Simulation summary

compound, theory, interface energy E_int [J m⁻²]
"LuSi/Si(001), with segregated As", DFT-r2SCAN, 0.94
"Cr₃Si/Si(001), with segregated Pt", DFT-r2SCAN, 1.45
NiSi/N-terminated diamond(111), DFT-r2SCAN, 5.22
ZrIr₃/AlN(0001), DFT-r2SCAN, 2.14
MoRh₃/SiGe(110), DFT-r2SCAN, -0.04
HfSi/InAs(001), DFT-r2SCAN, 0.65
Nb3Au on c-BN(001), DFT-r2SCAN, 3.23
NiZn/H-terminated diamond(110), DFT-r2SCAN, 0.29
Cr3Si on CdZnTe2(110), DFT-r2SCAN, 2.23
ErBi/diamond(110), DFT-r2SCAN, 4.40
Nb₃Au₂/Ge(001), DFT-r2SCAN, 0.67
VB₂/AlSb(001), DFT-r2SCAN, 1.57
"RhSi/Si(111), with segregated Ir", DFT-r2SCAN, 0.44
PdAs₂/CdS(101̄0), DFT-r2SCAN, 2.40
Ti₂N/ZnS(001), DFT-r2SCAN, 0.69
"Ti₅Si₃/Si(001), with segregated S", DFT-r2SCAN, 0.49
YIn₃/CdS(0001̄), DFT-r2SCAN, -0.50
Sn4As3 on 4H-SiC(0001), DFT-r2SCAN, 1.52
"Nb5Si3 on Si(001), with segregated Be", DFT-r2SCAN, 1.48
ScGa₃/4H-SiC(0001), DFT-r2SCAN, 1.23
VNi₂/diamond(001), DFT-r2SCAN, 3.24
Ni₂Si/InGaAs₂(001), DFT-r2SCAN, 1.45
RhO2 on GaN(000-1), DFT-r2SCAN, -1.59
Mg on BeTe(001), DFT-r2SCAN, -0.51